First-principles data

formula; case; functional; remark; result
(101) face of alpha-cristobalite (SiO2) bearing 4.9 silicon-bonded CH3 groups per square nanometer; "surface Si atom (bonded to 3 O, and to O of the adsorbate; 2.3 Å below the adsorbate-free surface's top heavy atom) beside reacted N2O (turned into CH3N2O (with CH3 from the slab, on Si)), coverage 0.61 per nm²"; PBEsol ΔSCF on r2SCAN+rVV10 geometries; "its lab check passed, but had no case like this; other products may be lower"; "core-level Si 2p3/2 binding energy (from the vacuum level of the adsorbate-free surface, calibrated to one measured line) 107.31 eV; core-level Si 2p3/2 binding-energy shift (relative to the substrate's own line) 0.09 eV"
clean (010) face of orthorhombic NiSi (Pnma, shortest axis b); "surface Si atom (bonded to 4 Ni and Si, and to Cl and Hf of the adsorbate; 0.1 Å below the adsorbate-free surface's top heavy atom) beside intact adsorbed HfCl4, coverage 0.89 per nm²"; PBEsol ΔSCF on r2SCAN+rVV10 geometries; "its lab check passed, but had no case like this; the thin slab distorts; the surface is metastable, as it has a lower form"; "core-level Si 2p3/2 binding energy (from the Fermi level, calibrated to one measured line) 100.37 eV; core-level Si 2p3/2 binding-energy shift (relative to the substrate's own line) 0.60 eV"
adsorbate-free Si(100) with buckled Si-Si dimers in a p(2×2) arrangement; "Si atom (in Br3Si; bonded to 3 Br, and to Si of the surface) of reacted SiBr4 (split into Br3Si (on Si) and Br (on Si)), coverage 0.85 per nm²"; r2SCAN ΔSCF on r2SCAN+rVV10 geometries; "its lab check passed, but had no case like this; other products may be lower"; "core-level Si 2p3/2 binding energy (from the vacuum level of the adsorbate-free surface, calibrated to one measured line) 107.09 eV; core-level Si 2p3/2 binding-energy shift (relative to the substrate's own line) 2.84 eV; initial-state part of the Si 2p3/2 shift (relative to the substrate's own line) 2.20 eV; final-state (screening) part of the Si 2p3/2 shift (relative to the substrate's own line) 0.64 eV"
(111)-oriented CoSi2 with a bare surface ending in the atomic planes Si, Co, Si; "Si atom (in SiH3; bonded to 3 H, and to Co of the surface) of reacted Si2H6 (split into SiH3 (on Co) and SiH3 (on Co and Si)), coverage 0.91 per nm²"; RPBE ΔSCF on r2SCAN+rVV10 geometries; "its lab check passed, but had no case like this; other products may be lower"; "core-level Si 2p3/2 binding energy (from the Fermi level, calibrated to one measured line) 99.33 eV; core-level Si 2p3/2 binding-energy shift (relative to the substrate's own line) -0.17 eV"
bare RuAl(110); Si atom (bonded to 4 O, and to Ru of the surface) of intact adsorbed Si(OEt)4, coverage 1.00 per nm²; RPBE ΔSCF on r2SCAN+rVV10 geometries; "its lab check passed, but had no case like this; at best metastable, as a reacted form is lower"; core-level Si 2p3/2 binding energy (from the Fermi level, calibrated to one measured line) 101.23 eV
β-Si3N4(0001) with 6.0 F and 6.0 NH per nm²; "surface Si atom (bonded to 3 N, and to O of the adsorbate; 1.2 Å below the adsorbate-free surface's top heavy atom) beside reacted Hf(OMe)4 (turned into C4H12FHfO4 (with F from the slab, on Si)), coverage 0.67 per nm²"; HSE06 ΔSCF on r2SCAN+rVV10 geometries; "its lab check passed, but had no case like this; other products may be lower"; "core-level Si 2p3/2 binding energy (from the vacuum level of the adsorbate-free surface, calibrated to one measured line) 107.36 eV; core-level Si 2p3/2 binding-energy shift (relative to the substrate's own line) 0.50 eV"
a-InGaZnO4 (6.9 OH/nm²); "Si atom (in SiH2; bonded to 2 H, and to 2 O of the surface) of the adsorbed product of the step O-H* + O-SiH3* → (O)2SiH2* + H2 (earlier: SiH3(NiPr2) binds at O-H and loses NiPr2 as HNiPr2), coverage 0.86 per nm²"; HSE06 ΔSCF on r2SCAN+rVV10 geometries; "its lab check passed, but had no case like this; one small patch, and a learned potential made the glass; the surface is metastable, as it has a lower form; the product may have lower forms"; core-level Si 2p3/2 binding energy (from the vacuum level of the adsorbate-free surface, calibrated to one measured line) 106.11 eV
clean Cu(100); "Si atom (in C3H9Si; bonded to 3 C, and to 2 Cu of the surface) of the adsorbed product of the step SiMe3(NMe2) → SiMe3* + NMe2*, coverage 0.99 per nm²"; RPBE ΔSCF on r2SCAN+rVV10 geometries; "its lab check passed, but had no case like this; the product may have lower forms"; core-level Si 2p3/2 binding energy (from the Fermi level, calibrated to one measured line) 99.65 eV
bare C54-TiSi2(001); Si atom (bonded to 3 Cl and Si, and to Si of the surface) of intact adsorbed Si2Cl6, coverage 0.64 per nm²; RPBE ΔSCF on r2SCAN+rVV10 geometries; "its lab check passed, but had no case like this; the thin slab distorts; the surface is metastable, as it has a lower form; partly dissociated, with a bond stretched by over 18%; at best metastable, as a reacted form is lower; a bond of the surface opens"; "core-level Si 2p3/2 binding energy (from the Fermi level, calibrated to one measured line) 101.24 eV; core-level Si 2p3/2 binding-energy shift (relative to the substrate's own line) 2.16 eV"
(2×1)-reconstructed Si0.5Ge0.5(100) with each dimer atom capped by a single H; "surface Si atom (bonded to 3 Ge, and to O of the adsorbate; level with the adsorbate-free surface's top heavy atom) beside reacted butanal (turned into C4H9O (with H from the slab, on Si)), coverage 0.82 per nm²"; r2SCAN ΔSCF on r2SCAN+rVV10 geometries; "one random arrangement of the alloy; other products may be lower"; "core-level Si 2p3/2 binding energy (from the vacuum level of the adsorbate-free surface, calibrated to one measured line) 104.75 eV; core-level Si 2p3/2 binding-energy shift (relative to the substrate's own line) 0.79 eV; initial-state part of the Si 2p3/2 shift (relative to the substrate's own line) 0.49 eV; final-state (screening) part of the Si 2p3/2 shift (relative to the substrate's own line) 0.30 eV"
bare, unpassivated (-111) surface of the monoclinic polymorph of HfO2; "Si atom (in H6NSi2; bonded to 3 H and N; one of 2 alike) of reacted trisilylamine (split into SiH3 (on O) and H6NSi2 (on Hf)), coverage 0.76 per nm²"; r2SCAN ΔSCF on r2SCAN+rVV10 geometries; "its lab check passed, but had no case like this; other products may be lower"; core-level Si 2p3/2 binding energy (from the vacuum level of the adsorbate-free surface, calibrated to one measured line) 105.99 eV